First-principles data

## HfZrO4 (#7), complex of a tungsten-for-hafnium substitution and a native oxygen interstitial, polar orthorhombic phase, Hf and Zr in alternate (001) planes, charge -2, spin 1, about C1 symmetry, nucleus: Hf with 7 O at 2.05 to 2.24 Å, 3.5 Å from the atom with the most spin
HSE06 results
net spin on the atom (in its Voronoi cell): 0.005 electrons
net s spin on the atom (in its PAW sphere): 0.001 electrons
net d spin on the atom (in its PAW sphere): 0.003 electrons

## zinc-blende SiGe (#216), tantalum-for-silicon substitution, an ordered alloy, charge -1, spin 1, about Td symmetry, nucleus: Si with 4 Ge at 2.39 to 2.40 Å, 7.87 Å from the atom with the most spin, mean of 12 alike
DD-PBE0 on HSE06 geometries results
net spin on the atom (in its Voronoi cell): 0.002 electrons

## 4H-SiC, complex of a scandium-for-silicon substitution and an interstitial fluorine atom, 4H polytype, charge +1, spin 1/2, on the quasi-cubic site of Si, about Cs symmetry, nucleus: Si with 4 C at 1.87 to 1.89 Å, 1.87 Å from the atom with the most spin, mean of 2 alike
r2SCAN on HSE06 geometries results
net spin on the atom (in its Voronoi cell): -0.003 electrons

## cubic Y2O3 (#206), calcium-for-yttrium substitution, charge 0, spin 1/2, on the Y site with 6 O at a mean 2.28 Å, about C1 symmetry, nucleus: Y with 6 O at 2.17 to 2.53 Å, 2.53 Å from the atom with the most spin
HSE06 results
remark: a lower, rearranged state exists
net spin on the atom (in its Voronoi cell): -0.002 electrons
net s spin on the atom (in its PAW sphere): -0.002 electrons
net p spin on the atom (in its PAW sphere): 0.003 electrons
net d spin on the atom (in its PAW sphere): -0.005 electrons
net f spin on the atom (in its PAW sphere): 0.004 electrons

## cubic diamond (C), complex of a substitutional oxygen dopant and a substitutional tin dopant, charge +1, spin 1/2, about Cs symmetry, nucleus: C with 4 C at 1.51 to 1.56 Å, 1.51 Å from the atom with the most spin
r2SCAN on HSE06 geometries results
net spin on the atom (in its Voronoi cell): -0.011 electrons

## baddeleyite-type HfO2, complex of a calcium-for-hafnium substitution and a vacancy on the oxygen sublattice, charge -1, spin 1/2, on the O site with 3 Hf at a mean 2.08 Å, about C1 symmetry, nucleus: O with 3 Hf at 2.06 to 2.11 Å, 2.11 Å from the atom with the most spin
r2SCAN on HSE06 geometries results
net spin on the atom (in its Voronoi cell): 0.053 electrons

## wurtzite GaN (P63mc), Mn on Ga's site next to Zn on Ga's site, charge -1, spin 2, about Cs symmetry, nucleus: Mn with 4 N at 1.89 to 2.01 Å, part of the defect and with the most spin
PBEsol on HSE06 geometries results
net spin on the atom (in its Voronoi cell): 3.554 electrons

## hexagonal La2O3, complex of a fluorine-for-oxygen substitution and a zirconium-for-lanthanum substitution, charge -1, spin 1/2, on the O site with 6 La at a mean 2.73 Å, about C1 symmetry, nucleus: La with 7 O at 2.40 to 3.01 Å, 3.74 Å from the atom with the most spin
PBEsol on HSE06 geometries results
remark: the cell is far too small for this state
net spin on the atom (in its Voronoi cell): 0.100 electrons